HSE06 predicts that As2Ga4NP (C2) (remark: doubtful: it includes the strain energy of another functional's geometry) has a total-energy difference E − E(ordered P-4m2) of -3.769 meV per atom. LAK gives F6RaTi (R-3m) (remark: doubtful: it includes the strain energy of another functional's geometry) an E_form of -4.04 eV atom⁻¹. HSE06 predicts that Pd2PtV3 (P4/mmm) (remark: doubtful) has a second-order elastic constant C33 of 406.4 GPa. PBEsol gives Hg3Mg2Te7Zn2 (R3m) ((10-10)-plane biaxial strain: -2.25%) a mean atomic volume of 31.6 Å³/atom. optB88-vdW gives RuZn (Pm-3m) (remark: doubtful) a magnetization M of 0.01 μ_B/atom. HSE06 gives Br6CsI3Rb2 (C2/m) a mean atomic volume of 40.8 Å³/atom. r2SCAN predicts that As3GaIn5Sb3 (Pmm2) has a reflectivity R(λ = 589 nm) of 39.08 %, a refractive index n (λ = 589 nm) of 3.947, a refractive index n (λ = 193 nm) of 0.957 and an imaginary refractive index (193 nm) of 2.238. LDA predicts that CdCu2SnTe4 (Aem2) has a N(E) within ~0.4 eV of E_F of 0.335 states/eV per atom. r2SCAN predicts that Al4NP2Sb (Pm) (Pm order with 46% unlike pairs) has a length of lattice vector a of 6.573 Å, a b-axis length of 3.720 Å, a lattice constant c of 6.679 Å, a density ρ of 3.297 g/cm^3 and a mean nearest-neighbor separation of 2.178 Å. GW (G0W0@HSE06) gives F8NbTl (Amm2) (same cell size and shape as ScNbF8) a calculated band gap of 5.39 eV. PBEsol gives Cs2BaPb2Te4 (C2/m) (+3.6% shear strain between [001] and [010]) a hole effective mass m_h* harmonically averaged over directions of 0.979 m₀, an E_strain of 1.144 meV per atom and a shear stress τ of 0.243 GPa. HSE06 gives MoPt2 (Immm) (+2% biaxial (010) strain at constant perpendicular cell length) a N(E) within ~0.2 eV of E_F of 0.504 states/eV per atom, an average band velocity magnitude at E_F of 6.155 10⁵ m/s, an E_strain of 23.25 meV per atom and an average in-plane stress (tensile positive) of 11.88 GPa.